DFT results

At the r²SCAN (VASP, on a learned potential's structure, cutoff ev: 450, mesh ang: 32) level, the Σ = 11 (113) boundary in copper shows a specific grain-boundary energy of 0.36 J m⁻².